Q: What does scalar-relativistic Hartree-Fock give for an isolated pair of neutral Cu and In atoms (lowest electronic state found, relative to the separate atoms) (remark: not checked against measurements)?
A: The interaction energy (2.2 Å apart) is 0.626 eV.

Task: estimate the scalar-relativistic CCSD(T) result for a neutral C atom interacting with a neutral As atom in vacuum (ΔE = E_pair − ΣE_atom, lowest electronic state identified) (remark: not checked against measurements).
Answer: interaction energy (0.125 Å apart) 9441.5 eV, interaction energy (0.15 Å apart) 6803.5 eV, interaction energy (0.2 Å apart) 3868.3 eV, interaction energy (0.25 Å apart) 2430.2 eV, interaction energy (0.3 Å apart) 1650.3 eV and interaction energy (0.35 Å apart) 1162.4 eV

Task: estimate the scalar-relativistic ωB97M-V result for a neutral Mg atom interacting with a neutral Cs atom in vacuum (ΔE = E_pair − ΣE_atom, lowest electronic state identified) (remark: not checked against measurements).
Answer: interaction energy (0.5 Å apart) 1243.5 eV, interaction energy (0.6 Å apart) 742.2 eV, interaction energy (0.7 Å apart) 458.6 eV, interaction energy (0.8 Å apart) 286.6 eV, interaction energy (0.9 Å apart) 185.6 eV and interaction energy (1 Å apart) 125.9 eV

Q: What does scalar-relativistic PBE0 give for an isolated pair of neutral Kr and Mo atoms (lowest electronic state found, relative to the separate atoms) (remark: not checked against measurements)?
A: The interaction energy (2.2 Å apart) is 2.275 eV, the interaction energy (2.4 Å apart) is 1.151 eV, the interaction energy (2.6 Å apart) is 0.603 eV, the interaction energy (2.8 Å apart) is 0.326 eV, the interaction energy (3 Å apart) is 0.180 eV and the interaction energy (3.25 Å apart) is 0.086 eV.

Task: estimate the scalar-relativistic PBE0 result for a neutral Sc atom interacting with a neutral Y atom in vacuum (ΔE = E_pair − ΣE_atom, lowest electronic state identified) (remark: not checked against measurements).
Answer: interaction energy (0.6 Å apart) 834.2 eV, interaction energy (0.7 Å apart) 511.3 eV, interaction energy (0.8 Å apart) 319.6 eV, interaction energy (0.9 Å apart) 200.4 eV, interaction energy (1 Å apart) 129.5 eV and interaction energy (1.1 Å apart) 84.75 eV

Task: estimate the scalar-relativistic Hartree-Fock result for a neutral P atom interacting with a neutral Ru atom in vacuum (ΔE = E_pair − ΣE_atom, lowest electronic state identified) (remark: not checked against measurements).
Answer: interaction energy (0.5 Å apart) 1227.7 eV, interaction energy (0.6 Å apart) 705.3 eV, interaction energy (0.7 Å apart) 430.5 eV, interaction energy (0.8 Å apart) 270.0 eV, interaction energy (0.9 Å apart) 169.1 eV and interaction energy (1 Å apart) 105.4 eV

Task: estimate the scalar-relativistic LDA result for a neutral Cu atom interacting with a neutral Ba atom in vacuum (ΔE = E_pair − ΣE_atom, lowest electronic state identified) (remark: not checked against measurements).
Answer: interaction energy (2.2 Å apart) -1.391 eV and interaction energy (2.4 Å apart) -2.039 eV

Q: What does scalar-relativistic MP2 give for a neutral Ba atom interacting with a neutral Hg atom in vacuum (ΔE = E_pair − ΣE_atom, lowest electronic state identified) (remark: not checked against measurements; less sure, as one determinant describes the pair poorly)?
A: The interaction energy (0.8 Å apart) is 938.9 eV.

Q: What does scalar-relativistic CCSD(T) give for an isolated pair of neutral Br and Tc atoms (lowest electronic state found, relative to the separate atoms) (remark: not checked against measurements; less sure, as one determinant describes the pair poorly)?
A: The interaction energy (2.2 Å apart) is -2.544 eV.

Q: What does scalar-relativistic LDA give for a neutral In atom interacting with a neutral Re atom in vacuum (ΔE = E_pair − ΣE_atom, lowest electronic state identified) (remark: not checked against measurements)?
A: The interaction energy (0.9 Å apart) is 438.3 eV and the interaction energy (1 Å apart) is 274.0 eV.

Task: estimate the scalar-relativistic ωB97M-V result for a neutral Sc atom interacting with a neutral La atom in vacuum (ΔE = E_pair − ΣE_atom, lowest electronic state identified) (remark: not checked against measurements).
Answer: interaction energy (0.7 Å apart) 620.3 eV, interaction energy (0.8 Å apart) 391.6 eV, interaction energy (0.9 Å apart) 258.4 eV, interaction energy (1 Å apart) 171.0 eV, interaction energy (1.1 Å apart) 111.9 eV and interaction energy (1.2 Å apart) 75.02 eV

Task: estimate the scalar-relativistic Hartree-Fock result for an isolated pair of neutral B atoms (lowest electronic state found, relative to the separate atoms) (remark: not checked against measurements).
Answer: interaction energy (1.2 Å apart) -0.177 eV and interaction energy (1.3 Å apart) -1.908 eV

Task: estimate the scalar-relativistic ωB97M-V result for a neutral He atom interacting with a neutral Al atom in vacuum (ΔE = E_pair − ΣE_atom, lowest electronic state identified) (remark: not checked against measurements).
Answer: interaction energy (2 Å apart) 0.433 eV, interaction energy (2.2 Å apart) 0.243 eV, interaction energy (2.4 Å apart) 0.129 eV, interaction energy (2.6 Å apart) 0.064 eV and interaction energy (2.8 Å apart) 0.028 eV

Task: estimate the scalar-relativistic r2SCAN result for a neutral Rb atom interacting with a neutral Xe atom in vacuum (ΔE = E_pair − ΣE_atom, lowest electronic state identified) (remark: not checked against measurements).
Answer: interaction energy (0.7 Å apart) 1006.7 eV, interaction energy (0.8 Å apart) 616.1 eV, interaction energy (0.9 Å apart) 396.1 eV, interaction energy (1 Å apart) 267.5 eV, interaction energy (1.1 Å apart) 187.0 eV and interaction energy (1.2 Å apart) 132.8 eV

Q: What does scalar-relativistic r2SCAN give for a neutral S atom interacting with a neutral Tc atom in vacuum (ΔE = E_pair − ΣE_atom, lowest electronic state identified) (remark: not checked against measurements)?
A: The interaction energy (0.25 Å apart) is 7501.0 eV, the interaction energy (0.3 Å apart) is 4935.5 eV, the interaction energy (0.35 Å apart) is 3438.7 eV, the interaction energy (0.4 Å apart) is 2431.9 eV, the interaction energy (0.45 Å apart) is 1731.5 eV and the interaction energy (0.5 Å apart) is 1265.8 eV.

Task: estimate the scalar-relativistic CCSD(T) result for a neutral Ne atom interacting with a neutral Sn atom in vacuum (ΔE = E_pair − ΣE_atom, lowest electronic state identified) (remark: not checked against measurements).
Answer: interaction energy (1.1 Å apart) 55.75 eV, interaction energy (1.2 Å apart) 34.91 eV, interaction energy (1.3 Å apart) 22.06 eV, interaction energy (1.4 Å apart) 14.11 eV, interaction energy (1.5 Å apart) 9.155 eV and interaction energy (1.6 Å apart) 6.028 eV

Task: estimate the scalar-relativistic r2SCAN result for a neutral Cd atom interacting with a neutral Bi atom in vacuum (ΔE = E_pair − ΣE_atom, lowest electronic state identified) (remark: not checked against measurements; lacks spin-orbit coupling, which matters here).
Answer: interaction energy (2 Å apart) 4.923 eV, interaction energy (2.2 Å apart) 1.965 eV, interaction energy (2.4 Å apart) 0.750 eV, interaction energy (2.6 Å apart) 0.070 eV and interaction energy (2.8 Å apart) -0.220 eV